Simulation summary

Compound & Case & Theory & Remark & Initial-state ⟨E$_{B}$(defect) − E$_{B}$(no defect)⟩ for the O 1s level of the same atoms [eV] \\
\hline
amorphous In-Ga-Zn oxide (In:Ga:Zn = 10:1:1) & 14 O atoms (those within 4 Å of the defect) at an O vacancy holding one H (charge +1; as H on metal; the missing O was bonded to 1 In, 1 Ga and 1 Zn; nearest metals Ga at 1.8 Å, Zn at 2.0 Å, In at 2.2 Å, In at 3.3 Å and In at 3.7 Å) & r²SCAN & not checked against measurements; a learned potential made the glass; the structure isn't a minimum in HSE06; without the cell's charged background, about 0.2 eV higher per unit of positive charge & 0.14 \\